Simulation summary

ordered Mg0.5Zn0.25Cd0.25O in P1, triclinic, P1-ordered by vdW-DF2 -> energy relative to the C2/m order 3.781 meV/atom
hafnium platinum selenide (Hf3PtSe8) in P1, triclinic, Cm-ordered by PET-OMAD-S+D3(BJ) (machine-learned potential) (remark: doubtful: a label or description may not fit the structure that was computed) -> energy relative to the C2/m order -0.480 meV/atom